Q: What does DFT-r2SCAN give for SnPb3S3Se (Cm) (remark: doubtful)?
A: The m_e* is 0.16 m_0.

Task: estimate the PBEsol+U result for Be2HgZnTe4 (P3m1).
Answer: m_e* 0.11 m_0

Q: What does DFT-r2SCAN give for Cd3SnTe4 (I-42m) (remark: doubtful)?
A: The m_e* is 0.27 m_0.

Task: estimate the rSCAN result for InSeF (C2/m).
Answer: m_e* 0.25 m_0

Task: estimate the r2SCAN+D4 result for Sr2SiF8 (C2/m).
Answer: m_e* 0.57 m_0

Q: What does DFT-HSE06 give for RbKH2I4 (I222)?
A: The m_e* is 0.31 m_0.

Q: What does DFT-r2SCAN give for Al6BAs7 (R3m)?
A: The m_e* is 0.12 m_0.

Task: estimate the DFT-r2SCAN result for NaCdP (P6_3/mmc).
Answer: m_e* 0.08 m_0

Q: What does r2SCAN+D3(BJ)-ATM give for Zn2SnSe4 (P-42m)?
A: The m_e* is 0.15 m_0.

Task: estimate the DFT-r2SCAN result for SrB2SiS6 (P1) (remark: doubtful).
Answer: m_e* 0.50 m_0

Task: estimate the TM result for AgPN2 (I-42d).
Answer: m_e* 0.46 m_0

Task: estimate the revTPSS result for KBaOH (P4/nmm).
Answer: m_e* 0.59 m_0

Task: estimate the DFT-r2SCAN result for V4Rh4Ga2BiSb (I-4) (remark: doubtful).
Answer: m_e* 0.44 m_0

Q: What does DFT-PBEsol give for RbScO2 (R-3m)?
A: The m_e* is 0.60 m_0.

Q: What does DFT (LDA) give for TeAsCl (P6_3mc)?
A: The m_e* is 0.19 m_0.

Task: estimate the DFT-PBEsol result for Na3BiSb2Te6 (C2/m) (remark: doubtful: it relaxed to a cell whose proportions differ from the given one's by over 8%).
Answer: m_e* 0.13 m_0